First-principles data

With PET-OMat-S (machine-learned potential), we obtain for MnSeTe (space group P21/c) (remark: without LO-TO splitting) a highest zone-center phonon frequency of 318 cm⁻¹.
With Stillinger-Weber (force field), we obtain for ordered Cd0.75Hg0.25S (space group P3m1) (on the lattice of Cd3HgSe4) (remark: without LO-TO splitting) a highest zone-center phonon frequency of 344 cm⁻¹.
Calculations on ordered Sn0.25Ge0.75Se (space group Cm) with SevenNet-l3i5 (machine-learned potential) (remark: without LO-TO splitting) yield a highest zone-center phonon frequency of 191 cm⁻¹.
Calculations on Cd3Be3SSe5 (space group P3m1) with DFT-PBEsol (remark: without LO-TO splitting) yield a highest zone-center phonon frequency of 594 cm⁻¹.